## monoclinic In2C3N6 in C2/m
r2SCAN+rVV10 results
mass per unit volume: 3.83 g/cm^3
decomposition energy (negative if stable): 21 meV/atom
crystal binding energy relative to isolated atoms: 5.25 eV/atom